Simulation summary

- LaCoSeO6(11-20) slab in P312, no. 149, O-terminated, with O and O beneath, from the bulk band edges: r²SCAN+U ionization potential 6.7 eV